Ni4Y3LaO10 [Pm, monoclinic] by DFT (r2SCAN) → bulk modulus B_0 164 GPa
Ba2Mg2Ga [C2/c], (001) surface, 11.2 Å film by hybrid DFT (HSE06) (remark: doubtful: it includes the strain energy of another functional's geometry) → specific surface energy 0.5 J/m^2
CuBa4NaC2O10 [I-42m, tetragonal], neutral missing barium atom, 36-atom cell, chemical potentials of the pure elements by hybrid DFT (HSE06) → defect formation enthalpy ΔH_f 7.8 eV
SnZnNb4C2 [P-6m2, hexagonal], neutral zinc on the tin site, supercell of 32 atoms by DFT-PBEsol → electronic density of states near the Fermi level (within about 0.4 eV) 0.447 states/eV per atom
Zn6Ag3Au2, (001)-cut slab, ≈10-Å-thick layer, indices in the ordered crystal's lattice basis by hybrid DFT (HSE06) (remark: doubtful) → electronic density of states near the Fermi level (within about 0.2 eV) 0.243 states/eV per atom
Mo2C (dimolybdenum carbide) [R-3m, rhombohedral], (11-20)-oriented surface, 10.4 Å slab by PET-OMat-S (machine-learned potential) → specific surface energy 2.9 J/m^2
Ga2AgAsSe2 [I-4m2, tetragonal], (100)-oriented surface, 4.0 Å slab by hybrid DFT (HSE06) → IP 4.9 eV
Nb3AsP2 [Fdd2, orthorhombic], (100)-oriented surface, 3.6 Å slab by DFT (r2SCAN) → computed band gap 0.2 eV
Al2Ga2Mn3, (100)-cut slab, around 8 Å in thickness, indices relative to the ordered structure's axes, outermost Al exchanged for Tl by DFT-PBEsol → computed band gap 0.0 eV
K2S3 (potassium trisulfide) [Cmc21, orthorhombic], (100)-oriented surface, 7.2 Å slab by hybrid DFT (HSE06) → conduction band minimum below the vacuum level 2.4 eV
KGeCl3 (potassium germanium trichloride) [P-1, triclinic], neutral missing chlorine atom (4-fold site), 30-atom cell, chemical potentials of the pure elements by r2SCAN+D3(BJ)-ATM (remark: doubtful: it includes the strain energy of another functional's geometry) → defect formation enthalpy ΔH_f 3.0 eV
Sn2Sb2Se5 [P-3m1], Si substituting for Sb, 1 in 8 by r2SCAN+rVV10 → ΔE_sub 0.8 eV
BiInF6 [R-3], neutral In vacancy, 32-atom cell by rVV10 → net spin magnetisation per cell 3 Bohr magnetons, maximum spin magnetic moment on a single atom 0.253 Bohr magnetons
GeAs2 (germanium diarsenide) [Pbam, orthorhombic], 2D form, 2 monolayers by HSEsol → IP 5.3 eV
Zn4PtLa5 [P4/mmm, tetragonal], (110)-oriented surface, 10.4 Å slab by DFT (r2SCAN) (remark: doubtful: the cells may differ in a second way, such as a distortion that only some of them made, so their differences needn't come from the stated change) → specific surface energy 0.8 J/m^2
Ga4Rh [P-421c, tetragonal] by DFT (LDA) (remark: doubtful: it includes the strain energy of another functional's geometry) → ΔH_f -0.3 eV atom⁻¹
GaCu2RuSc4 [R-3m, rhombohedral], neutral missing gallium atom, supercell of 32 atoms by TM → electronic density of states near the Fermi level (within about 0.4 eV) 0.671 states/eV per atom
Mg2V2O7 (magnesium pyrovanadate) [C2/m, monoclinic] by hybrid DFT (HSE06) → ΔH_f -2.6 eV atom⁻¹ [experiment: Mg2V2O7 (phase not stated): formation enthalpy = -2836 kJ/mol (298 K)]
Mo2S3Te, tungsten-for-molybdenum substitution (next to 4 S and 2 Te) in a sheet, 1 of 12 replaced by hybrid DFT (HSE06) (remark: doubtful) → conduction band minimum below the vacuum level 4.5 eV
Tl6SI4 [P4/mnc, tetragonal], neutral missing thallium atom (site 1 of 2), supercell of 44 atoms by DFT (r2SCAN) (remark: doubtful: the moment doesn't fit the electron count, so bands are partly filled on this k-mesh) → net spin magnetisation per cell 0.750 Bohr magnetons, maximum spin magnetic moment on a single atom 0.224 Bohr magnetons
Zn3Cu2Ta [P4/mmm, tetragonal], neutral zinc on the tantalum site, supercell of 24 atoms by DFT (r2SCAN) → electronic density of states near the Fermi level (within about 0.4 eV) 0.332 states/eV per atom
CsBH4 (caesium borohydride) [F-43m, cubic], (001)-oriented surface, 14.4 Å slab by PET-OMAD-S (machine-learned potential) → specific surface energy 0.1 J/m^2
Co3FeSc2 [P63/mmc, hexagonal] by DFT (r2SCAN) (remark: doubtful) → atomic volume 14 Å^3/atom
Rh3Nb2Mg [P4/mmm, tetragonal], (110)-oriented surface, 8.2 Å slab by hybrid DFT (HSE06) → electronic density of states near the Fermi level (within about 0.2 eV) 0.550 states/eV per atom
Co2Ni2Cu [P-3m1], (10-10) surface, 8.5 Å film by optPBE-vdW → computed band gap 0.0 eV
Ba2Ca2SbBiS [I4mm, tetragonal] by DFT-PBEsol (remark: doubtful) → hole effective mass m_h* harmonically averaged over directions 0.187 m_e
Nb2HfC3 [P-3m1, trigonal], titanium-for-niobium substitution, 1 of 8 replaced by DFT (r2SCAN) → ΔE_sub -0.8 eV
B2 PdCu [Pm-3m], Pt substituting for Cu, 1 in 16 by r2SCAN+SOC (remark: doubtful) → electronic density of states near the Fermi level (within about 0.4 eV) 0.890 states/eV per atom
AuSnAs [P3m1], Pb substituting for Sn, 1 in 9 by hybrid DFT (HSE06) (remark: doubtful: it includes the strain energy of another functional's geometry) → ΔE_sub 0.3 eV
Ir2Ti3Zr3 [R32, rhombohedral] by PET-OMat-S (machine-learned potential) → ΔH_f -0.5 eV atom⁻¹
Ni3Co3Fe [P63/m, hexagonal], neutral missing cobalt atom, supercell of 28 atoms by HSE12s (remark: doubtful: the cells may be in different spin or electronic states, so their differences needn't come from the stated change) → electronic density of states near the Fermi level (within about 0.4 eV) 0.234 states/eV per atom, spin polarization near the Fermi level -10.25 %, net spin magnetisation per cell 47.22 Bohr magnetons, maximum spin magnetic moment on a single atom 3.490 Bohr magnetons
Ti4GaC2As [P-6m2] by DFT-PBEsol → electronic density of states near the Fermi level (within about 0.4 eV) 0.480 states/eV per atom